- Pd8PtAl2 (C2/m): r²SCAN main component V_zz of the EFG tensor at Pt -10.0 ×10²¹ V/m², platinum electric field gradient (EFG) asymmetry parameter 0.10